Simulation summary

formula  symmetry  case  experiment  functional  remark  result
corundum-type Ga2O3  -  -  Ga2O3 (β, monoclinic, C2/m): formation enthalpy = -1089.1 kJ/mol  GGA-PBE  doubtful: it includes the strain energy of another functional's geometry  formation enthalpy -1.77 eV atom⁻¹
Ni3In2Sb2  C2/m  +3% (001) biaxial strain  -  WC  -  average DOS within approximately ±0.2 eV of the Fermi level 0.366 states/eV per atom
SrCa2F6  I4/mmm  +3% uniaxial strain along [100], other dimensions held  -  HSE06@PBE  -  calculated E_g^dir 9.233 eV
rutile VO2  -  -1.6% (100) biaxial strain  unstrained VO2 (rutile, P42/mnm): density = 4.67 g/cm³; unstrained VO2 (tetragonal VO2(R), P42/mnm): a = 4.554, c = 2.856 Å (above the 68 C transition)  GGA-PBEsol  -  c 2.762 Å; density 4.827 g/cc; mean nearest-neighbour (NN) spacing 1.898 Å; minimum distance from O to its nearest neighbors 1.898 Å; longest O bond length in the first coordination shell 1.916 Å; ε_⊥ (normal to the (100) plane) 1.889 %